Computed values

We ran r²SCAN on La₂CuSi₂ [Cmcm] and found that its largest local moment is 0.11 Bohr magnetons, its μ_0M_s is 0.06 T, its modulus of the electron spin polarization P(E_F) is 5 % and its E(lowest non-FM order) − E(FM) is 11.7 meV per magnetic atom. When Sr2MnFeO6 [P3m1] is calculated with r2SCAN+U, the largest local moment is 3.64 Bohr magnetons, the μ_0M_s is 0.39 T and the E(lowest non-FM order) − E(FM) is -40 meV per magnetic atom.